Task: estimate the PET-OMAD-S (machine-learned potential) result for a (11-20)-oriented surface of ordered YSc0.5Al0.5N2 [R3m, No. 160] (6.5 Å thin film).
Answer: specific surface energy 1.95 J m-2

Q: What does DFT-r2SCAN give for a (110)-oriented surface of tetragonal silicon disulfide (17.1 Å thin film)?
A: The specific surface energy is 0.67 J m-2.

Q: What does DFT-PBEsol give for a (100)-oriented surface of Ca2CuO2Cl2 (calcium copper oxychloride) [I4/mmm, No. 139] (5.7 Å thin film)?
A: The specific surface energy is 0.94 J m-2.

Task: estimate the DFT (LDA) result for a (10-10)-oriented surface of indium gallium aluminum arsenide (InGaAlAs3) [P6_3mc, No. 186] (10.6 Å thin film) (remark: doubtful: it includes the strain energy of another functional's geometry).
Answer: specific surface energy 0.63 J m-2

When Nb (Im-3m) is measured, the mean surface energy is 2.1 J/m² (high temperature, printed temperature unit doubtful).
Task: estimate the DFT-PBEsol result for a (110)-oriented surface of Nb (niobium) [Im-3m, No. 229] (11.7 Å thin film) (remark: doubtful: it includes the strain energy of another functional's geometry).
Answer: specific surface energy 2.33 J m-2

Q: What does rSCAN give for a (100)-oriented surface of As3 Ga3 In2 N2 [Imm2, No. 44] (7.8 Å thin film) (remark: doubtful: it includes the strain energy of another functional's geometry)?
A: The specific surface energy is 0.64 J m-2.

Task: estimate the DFT (LDA) result for a (110)-oriented surface of zinc-blende ZnO (4.9 Å thin film) (remark: doubtful: it includes the strain energy of another functional's geometry).
Answer: specific surface energy 1.17 J m-2

Q: What does r²SCAN+rVV10 give for a (110)-oriented surface of rock-salt lead selenide [Fm-3m, No. 225] (6.6 Å thin film)?
A: The specific surface energy is 0.73 J m-2.

Q: What does SevenNet-l3i5 (machine-learned potential) give for a (11-20)-oriented surface of C2 Nb1 Si1 [R3m, No. 160] (4.8 Å thin film)?
A: The specific surface energy is 1.76 J m-2.

Task: estimate the EAM (force field) result for a (001)-oriented surface of Ti-Pd compound Ti2Pd3 [Cmcm, No. 63] (9.1 Å thin film).
Answer: specific surface energy 1.42 J m-2

Q: What does PET-MAD-S 1.6 (machine-learned potential) give for a (110)-oriented surface of calcium zinc oxide (Ca4ZnO5) [I4/m, No. 87] (21.1 Å thin film)?
A: The specific surface energy is 1.26 J m-2.

In the lab, TiC (Fm-3m) shows a mean surface energy of 1.19 J/m² (polycrystal).
Task: estimate the DFT-PBE result for a (001)-oriented surface of cubic titanium carbide (10.8 Å thin film).
Answer: specific surface energy 1.64 J m-2

Q: What does MACE-MPA-0 (machine-learned potential) give for a (001)-oriented surface of Ga-Al compound GaAl2 [C2/c, No. 15] (6.9 Å thin film)?
A: The specific surface energy is 0.62 J m-2.

Task: estimate the DFT-PBE result for a (110)-oriented surface of Cr-Fe-Ni-Cu compound CrFeNiCu [P4mm, No. 99] (5.2 Å thin film) (remark: doubtful: it includes the strain energy of another functional's geometry).
Answer: specific surface energy 1.95 J m-2

Q: What does DFT (LDA) give for the (010) surface of InGaN2 [Pmc21] (11.8 Å film) (remark: doubtful: it includes the strain energy of another functional's geometry)?
A: The specific surface energy is 1.64 J m-2.

Task: estimate the PET-OMat-S (machine-learned potential) result for a (100)-oriented surface of FeB-type titanium monosilicide [Pnma, No. 62] (9.7 Å thin film).
Answer: specific surface energy 2.27 J m-2

Measurements on NbC (Fm-3m) find a mean surface energy of 2.35 J/m².
Q: What does DFT-PBE give for a (001)-oriented surface of rock-salt niobium monocarbide [Fm-3m, No. 225] (13.4 Å thin film)?
A: The specific surface energy is 1.35 J m-2.

Q: What does DFT-PBEsol give for a (100)-oriented surface of chalcostibite copper antimony disulfide [Pnma, No. 62] (9.0 Å thin film)?
A: The specific surface energy is 0.45 J m-2.

Q: What does DFT-PBE give for a (010)-oriented surface of alpha-vanadium(V) oxide (17.3 Å thin film) (remark: doubtful: it includes the strain energy of another functional's geometry)?
A: The specific surface energy is 0.42 J m-2.

In the lab, SiO2 (quartz, P3121) shows a mean surface energy of 0.78 J/m² (powder).
Task: estimate the PW91 result for a (0001)-oriented surface of α-quartz silica [P3_221, No. 154] (9.1 Å thin film) (remark: doubtful: it includes the strain energy of another functional's geometry).
Answer: specific surface energy 2.25 J m-2

Task: estimate the DFT (LDA) result for a (100)-oriented surface of niobium boride (Nb3B2) [P4/mbm, No. 127] (6.2 Å thin film) (remark: doubtful: it includes the strain energy of another functional's geometry).
Answer: specific surface energy 3.60 J m-2

When ZrO2 (tetragonal, P42/nmc) is measured, the mean surface energy is 0.9 J/m² (powder, nanostructure, surface enthalpy, nanocrystalline, area from XRD crystallite size, oxide melt solution calorimetry).
Task: estimate the r²SCAN+rVV10 result for a (100)-oriented surface of t-zirconium dioxide (7.2 Å thin film) (remark: doubtful: it includes the strain energy of another functional's geometry).
Answer: specific surface energy 1.41 J m-2

Q: What does RPBE+D3 give for a (11-20)-oriented surface of C1 Cd1 S1 Si1 [P3m1, No. 156] (10.0 Å thin film) (remark: doubtful: it includes the strain energy of another functional's geometry)?
A: The specific surface energy is 0.44 J m-2.

Task: estimate the MACE-MPA-0 (machine-learned potential) result for a (001)-oriented surface of platinum palladium silicide (PtPdSi2) [P2_1/m, No. 11] (6.1 Å thin film).
Answer: specific surface energy 1.27 J m-2

Q: What does RPBE give for a (010)-oriented surface of C1 N1 Zr2 [C2/m, No. 12] (6.6 Å thin film) (remark: doubtful: it includes the strain energy of another functional's geometry)?
A: The specific surface energy is 2.87 J m-2.

Task: estimate the DFT-r2SCAN result for the (001) surface of fcc Ir [Fm-3m] (7.7 Å film).
Answer: specific surface energy 3.18 J m-2

Task: estimate the revPBE result for a (001)-oriented surface of ordered ScTa0.5Nb0.5O4 [Immm, No. 71] (6.8 Å thin film) (remark: doubtful: it includes the strain energy of another functional's geometry).
Answer: specific surface energy 0.22 J m-2

Task: estimate the PET-OMat-S (machine-learned potential) result for a (100)-oriented surface of ordered Zr0.5Ti0.5O2 [I-4m2, No. 119] (7.8 Å thin film).
Answer: specific surface energy 0.60 J m-2

Q: What does PET-OMat-S (machine-learned potential) give for a (11-20)-oriented surface of Co-Fe compound CoFe [R-3m, No. 166] (3.8 Å thin film)?
A: The specific surface energy is 2.42 J m-2.

Experimentally, the (110) surface of ZnSe (F-43m) has a surface energy of 0.6 J/m² ((110) face, fracture energy, fracture experiments).
Task: estimate the DFT-PBE result for a (110)-oriented surface of zinc-blende ZnSe (8.1 Å thin film).
Answer: specific surface energy 0.31 J m-2

Task: estimate the DFT-PBEsol result for a (11-20)-oriented surface of aluminum vanadium carbide (AlVC2) [R3m, No. 160] (9.8 Å thin film).
Answer: specific surface energy 2.16 J m-2

Q: What does DFT-PBEsol give for the (001) surface of Ni3Sn4 [C2/m] (15.0 Å film)?
A: The specific surface energy is 1.09 J m-2.